DFT results

amorphous In-Ga-Zn oxide (In:Ga:Zn = 3:1:2), 12 O atoms (those within 4 Å of the defect) at an O vacancy (charge +2; the missing O was bonded to 2 In and 1 Ga; nearest metals In at 2.2 Å, In at 2.5 Å, Ga at 3.0 Å, Ga at 3.1 Å and In at 3.3 Å) by DFT-r2SCAN (remark: not checked against measurements; a learned potential made the glass; includes a lasting rearrangement of the glass; without the cell's charged background, about 0.2 eV higher per unit of positive charge) => mean O 1s binding energy shift in the initial-state approximation, relative to the same atoms without the defect -0.03 eV